{"formula": "antiperovskite Cr3AsN", "xc": "r²SCAN", "lowest plasmon [eV]": 19.89, "width of hyperbolic range [eV]": 0.00}
{"formula": "LaRhGe2", "sg": "Cmcm", "xc": "r²SCAN", "lowest plasmon [eV]": 13.17, "width of hyperbolic range [eV]": 0.00}
{"formula": "La4As3 (lanthanum arsenide)", "sg": "I-43d", "xc": "r2SCAN+rVV10", "lowest plasmon [eV]": 11.56}
{"formula": "LuPtP (lutetium platinum phosphide)", "sg": "P-6m2", "xc": "r²SCAN", "lowest plasmon [eV]": 1.25, "interband onset [eV]": 1.37, "width of clear window above plasmon [eV]": 0.13}
{"formula": "Ag", "sg": "R-3m", "xc": "r²SCAN", "lowest plasmon [eV]": 3.30, "width of clear window above plasmon [eV]": 0.00}
{"formula": "LaNi2Ge2", "sg": "I4/mmm", "xc": "r²SCAN", "lowest plasmon [eV]": 14.09, "width of hyperbolic range [eV]": 0.00}
{"formula": "Y6PtS5 (yttrium platinum sulfide)", "sg": "C2/m", "xc": "r²SCAN", "lowest plasmon [eV]": 12.75, "width of hyperbolic range [eV]": 0.00}
{"formula": "Pt6GaSn", "sg": "P4/mmm", "xc": "r²SCAN", "lowest plasmon [eV]": 21.10, "width of hyperbolic range [eV]": 0.00}